We ran ωB97M-V//ωB97X-D3(BJ) on the gas-phase dissociative electron attachment e⁻ + S(O)H → SO + H⁻ (remark: not checked against measurements) and found that its 0 K thermochemical limit for the reaction is 1.74 eV. We ran PBE0-D3(BJ)//ωB97X-D3(BJ) on the gas-phase ion-pair formation e⁻ + Ir(acac)(CO) → Ir(CO)⁺ + acac⁻ + e⁻ (acac: acetylacetonato) (remark: not checked against measurements) and found that its 0 K thermochemical limit for the reaction is 9.46 eV.